Computed values

Formula	Symmetry	Case	Functional	Remark	Result
wurtzite InN	#186	ε_biax = +2.25% in the (0001) plane	GGA-PBEsol	-	softest optical mode frequency at q = 0 (negative if unstable) 88.21 cm-1
Sr2PtO2F2	#139	-	SevenNet-l3i5 (machine-learned potential)	-	GH 42.68 GPa; VRH-averaged elastic modulus E 111.3 GPa; elastic constant C11 203.1 GPa; elastic constant C12 114.8 GPa; elastic constant C13 41.28 GPa; elastic constant C33 115.9 GPa
CaMn7O12	Im-3	-	r²SCAN	not the ground state	heat of formation -2.27 eV/atom
NbRu2Cu3Al2	#156	-	r²SCAN	-	atomic volume 14.2 Å³/atom
Ga3N2P	R32	-	r2SCAN+rVV10	-	average electron effective mass 0.24 mₑ
GeF4	#217	at 3 GPa	DD-r2SCANH	-	strong-absorption onset (α = 10 μm⁻¹) 12.30 eV; R at 589 nm 2.023 %; index of refraction at 589 nm 1.332; imaginary part of the refractive index at 589 nm 0.000; index of refraction at 193 nm 1.363; imaginary part of the refractive index at 193 nm 0.000
InGa2AlSb4	#111	-	r²SCAN	-	atomic volume 30.5 Å³/atom
CaMnAs	#129	at 4.5 GPa	HSE	doubtful	elastic constant C44 46.10 GPa; Poisson's ratio (Voigt–Reuss–Hill average) 0.223; longitudinal sound velocity vl (polycrystalline) 5.616 km s⁻¹; polycrystalline shear wave velocity 3.354 km s⁻¹; Debye temperature ΘD from the average sound velocity 406.9 K
ScNbRuIn	#99	-	GGA-PBEsol	-	average DOS within approximately ±0.2 eV of the Fermi level 0.790 states/eV per atom; mean carrier speed at the Fermi energy 2.398 10⁵ m/s
CsIF6	R-3m	-	SCAN0	-	strong-absorption onset (α = 10 μm⁻¹) 6.199 eV; R at 589 nm 4.936 %; index of refraction at 589 nm 1.571; imaginary part of the refractive index at 589 nm 0.000; index of refraction at 193 nm 2.560; imaginary part of the refractive index at 193 nm 0.912
HfTiSi4	#22	ε_biax = +2.4% in the (001) plane	r²SCAN	-	atomic volume 15.6 Å³/atom
Zn2HgS2Te	#119	-	GGA-PBEsol	-	hole conductivity effective mass (directional harmonic mean) 0.140 mₑ